Computed values

Task: estimate the r²SCAN result for an In atom (bonded to 6 O; 3.21 Å from the defect) at interstitial H (charge -1; as a hydroxyl; nearest metals Ga at 2.5 Å, Ga at 2.5 Å, In at 2.5 Å, In at 2.6 Å and In at 2.7 Å) in amorphous In-Ga mixed oxide with a molar In-to-Ga ratio of 3:1 (remark: such values missed their lab check, which had only other elements; a learned potential made the glass; metals trap two of the electrons, and in HSE06 such forms are almost never as stable as charge +1).
Answer: C_Q(¹¹⁵In) 233 MHz and asymmetry ηQ of the quadrupole coupling tensor 0.82

Task: estimate the HSE06 on r2SCAN geometries result for an In atom (bonded to 5 O; to 6 O without the defect; 2.22 Å from the defect) at an O vacancy (charge 0; the missing O was bonded to 3 In; nearest metals In at 1.3 Å, In at 2.2 Å, In at 3.0 Å, Zn at 3.3 Å and In at 3.3 Å) in amorphous indium gallium zinc oxide with an atomic ratio of In:Ga:Zn = 5:1:6 (remark: such values missed their lab check, which had only other elements; a learned potential made the glass; includes a lasting rearrangement of the glass).
Answer: C_Q(¹¹⁵In) -219 MHz

Q: What does r²SCAN give for an In atom (bonded to 4 O and 1 H; to 4 O without the defect; 2.18 Å from the defect) at interstitial H (charge -1; as H on metal; nearest metals In at 1.8 Å, In at 2.2 Å, Zn at 2.4 Å, In at 2.5 Å and In at 3.1 Å) in amorphous indium gallium zinc oxide with an atomic ratio of In:Ga:Zn = 4:2:3 (remark: such values missed their lab check, which had only other elements; a learned potential made the glass; usually not the lowest form at this charge)?
A: The C_Q(¹¹⁵In) is 141 MHz and the asymmetry ηQ of the quadrupole coupling tensor is 0.64.

Q: What does HSE06 on r2SCAN geometries give for an In atom (bonded to 6 O at 2.08 to 2.27 Å) in amorphous indium gallium zinc oxide with an atomic ratio of In:Ga:Zn = 1:3:6 (melt-quench model no. 2, without defects) (remark: such values missed their lab check, which had only other elements; a learned potential made the glass)?
A: The C_Q(¹¹⁵In) is -211 MHz.

Q: What does HSE06 on r2SCAN geometries give for an In atom (bonded to 6 O; 3.06 Å from the defect) at an O vacancy holding one H (charge -1; as H on metal; the missing O was bonded to 3 In; nearest metals In at 1.8 Å, In at 2.0 Å, In at 2.5 Å, Zn at 2.6 Å and In at 3.6 Å) in amorphous indium gallium zinc oxide with an atomic ratio of In:Ga:Zn = 3:1:1 (remark: such values missed their lab check, which had only other elements; a learned potential made the glass; metals trap two of the electrons, and in HSE06 such forms are almost never as stable as charge +1)?
A: The C_Q(¹¹⁵In) is 84 MHz.

Q: What does r2SCAN with semicore states give for an In atom (bonded to 5 O at 2.08 to 2.20 Å) in amorphous indium gallium zinc oxide with an atomic ratio of In:Ga:Zn = 2:1:2 (melt-quench model no. 3, without defects) (remark: such values missed their lab check, which had only other elements; a learned potential made the glass)?
A: The C_Q(¹¹⁵In) is -171 MHz.

Task: estimate the LAK on r2SCAN geometries result for an In atom (bonded to 6 O at 2.05 to 2.23 Å) in amorphous indium gallium zinc oxide with an atomic ratio of In:Ga:Zn = 3:1:2 (melt-quench model no. 3, without defects) (remark: such values missed their lab check, which had only other elements; a learned potential made the glass).
Answer: C_Q(¹¹⁵In) -177 MHz

Task: estimate the r²SCAN result for an In atom (bonded to 5 O at 2.01 to 2.20 Å) in amorphous In-Zn mixed oxide with a molar In-to-Zn ratio of 5:1 (melt-quench model no. 1, without defects) (remark: such values missed their lab check, which had only other elements; a learned potential made the glass).
Answer: C_Q(¹¹⁵In) -192 MHz and asymmetry ηQ of the quadrupole coupling tensor 0.40

Task: estimate the r²SCAN result for an In atom (bonded to 6 O; to 5 O without the defect; 3.96 Å from the defect) at an O vacancy holding one H (charge -1; as H on metal; the missing O was bonded to 4 In; nearest metals In at 1.8 Å, In at 2.0 Å, In at 2.6 Å, In at 2.8 Å and In at 3.4 Å) in amorphous indium gallium zinc oxide with an atomic ratio of In:Ga:Zn = 4:1:1 (remark: such values missed their lab check, which had only other elements; a learned potential made the glass; it may ionize in a larger cell; metals trap two of the electrons, and in HSE06 such forms are almost never as stable as charge +1).
Answer: C_Q(¹¹⁵In) -244 MHz and asymmetry ηQ of the quadrupole coupling tensor 0.04

Q: What does HSE06 on r2SCAN geometries give for an In atom (bonded to 6 O; 3.21 Å from the defect) at interstitial H (charge -1; as H on metal; nearest metals In at 1.8 Å, In at 2.6 Å, In at 3.2 Å, In at 3.4 Å and Ga at 3.4 Å) in amorphous In-Ga-Zn oxide (In:Ga:Zn = 1:2:1) (remark: such values missed their lab check, which had only other elements; a learned potential made the glass; usually not the lowest form at this charge; the sign means little, as η is near 1)?
A: The C_Q(¹¹⁵In) is 195 MHz.

Task: estimate the HSE06 on r2SCAN geometries result for an In atom (bonded to 6 O at 2.07 to 2.39 Å) in amorphous In-Ga mixed oxide with a molar In-to-Ga ratio of 1:5 (melt-quench model no. 2, without defects) (remark: such values missed their lab check, which had only other elements; a learned potential made the glass).
Answer: C_Q(¹¹⁵In) 255 MHz

Q: What does LAK on r2SCAN geometries give for an In atom (bonded to 5 O; 2.78 Å from the defect) at an O vacancy (charge +2; the missing O was bonded to 3 In and 1 Zn; nearest metals In at 2.1 Å, In at 2.4 Å, Zn at 2.5 Å, In at 2.8 Å and Zn at 3.1 Å) in amorphous indium gallium zinc oxide with an atomic ratio of In:Ga:Zn = 2:1:1 (remark: such values missed their lab check, which had only other elements; a learned potential made the glass; includes a lasting rearrangement of the glass)?
A: The C_Q(¹¹⁵In) is 230 MHz.

Task: estimate the r²SCAN result for an In atom (bonded to 6 O; 2.90 Å from the defect) at interstitial H (charge -1; as H on metal; nearest metals Ga at 1.7 Å, Zn at 1.8 Å, Ga at 2.5 Å, In at 2.9 Å and In at 3.2 Å) in amorphous InGaZnO4 cooled from the melt at 3 K/ps (remark: such values missed their lab check, which had only other elements; a learned potential made the glass; usually not the lowest form at this charge).
Answer: C_Q(¹¹⁵In) -313 MHz and asymmetry ηQ of the quadrupole coupling tensor 0.19

Q: What does HSE06 on r2SCAN geometries give for an In atom (bonded to 5 O at 2.07 to 2.32 Å) (the lower in coupling of 2 such) in amorphous In2O3 (melt-quench model no. 2, without defects) (remark: such values missed their lab check, which had only other elements; a learned potential made the glass)?
A: The C_Q(¹¹⁵In) is -234 MHz.

Task: estimate the r2SCAN with semicore states result for an In atom (bonded to 5 O at 2.05 to 2.29 Å) in amorphous In-Ga-Zn oxide (In:Ga:Zn = 5:1:3) (defect-free, quenched sample 2) (remark: such values missed their lab check, which had only other elements; a learned potential made the glass).
Answer: C_Q(¹¹⁵In) -297 MHz

Q: What does HSE06 on r2SCAN geometries give for an In atom (bonded to 5 O; to 4 O without the defect; 3.53 Å from the defect) at interstitial H (charge -1; as H on metal; nearest metals Ga at 1.5 Å, Ga at 2.6 Å, Ga at 2.9 Å, In at 2.9 Å and In at 3.3 Å) in amorphous In-Ga mixed oxide with a molar In-to-Ga ratio of 2:1 (remark: such values missed their lab check, which had only other elements; a learned potential made the glass; usually not the lowest form at this charge; includes a lasting rearrangement of the glass)?
A: The C_Q(¹¹⁵In) is -286 MHz.